Calculations on Cu3NiAl6 in Amm2 with GGA-PBEsol (remark: doubtful: the cell and its end members may not have kept one structure) yield an energy of mixing from Ni2Al3 and Cu2Al3 in the I4/mmm structure of 15.12 meV/atom.